Relaxed structures from a DFT study of the aqueous oxidation of the Si-As bond of SiH2(OH)-AsH2 (a cluster model of arsenic-doped silicon) by peracetic acid; 3 further explicit waters, multistep oxidation

They can include metastable forms and fragments. Learned potentials proposed many of the starting structures.

An intermediate (1 As, 2 C, 15 H, 7 O and 1 Si atoms, singlet), relaxed in B3LYP-D4 in a continuum of water:
26
pbc="F F F"
O 3.269 -1.092 -0.043
Si 1.735 -1.41 0.434
As 0.29 -0.82 -1.398
O -0.671 0.547 -0.951
O -1.029 -1.888 1.102
C -1.842 -1.105 1.598
C -2.677 -1.44 2.802
O -2.043 0.105 1.122
O 1.066 2.56 -0.491
O 3.568 1.485 -0.615
O -2.031 1.706 -2.972
H 3.466 -0.13 -0.249
H 1.613 -2.854 0.69
H 1.298 -0.527 1.531
H 1.065 -0.408 -2.619
H -0.615 -1.922 -1.867
H -1.461 0.282 0.269
H -3.741 -1.262 2.579
H -2.522 -2.482 3.105
H -2.398 -0.767 3.629
H 0.391 1.848 -0.667
H 0.925 3.221 -1.186
H 2.667 1.903 -0.573
H 4.101 1.962 0.04
H -1.549 1.25 -2.232
H -2.877 1.239 -3.039

An intermediate (1 As, 2 C, 15 H, 7 O and 1 Si atoms, singlet), relaxed in B3LYP-D4 in a continuum of water:
26
pbc="F F F"
O 0.842 0.765 1.408
Si -0.35 1.749 0.665
As 0.437 3.913 1.651
O -0.929 0.227 -0.279
O -1.683 -0.693 0.535
C -1.278 -1.961 0.469
C -2.182 -2.863 1.254
O -0.301 -2.342 -0.162
O 2.181 0.074 -2.438
O 1.922 -0.954 -0.14
O -0.446 -0.245 -2.931
H 1.586 -0.23 0.508
H -1.676 1.848 1.331
H -0.112 2.235 -0.725
H 1.922 3.765 1.312
H 0.631 3.431 3.09
H 2.406 1.017 -2.4
H -2.618 -3.598 0.56
H -1.573 -3.409 1.99
H -2.981 -2.308 1.759
H 1.419 1.243 2.023
H 1.23 0.035 -2.735
H 2.081 -0.5 -1.066
H 1.106 -1.531 -0.252
H -0.73 -0.112 -1.994
H -0.903 0.444 -3.435
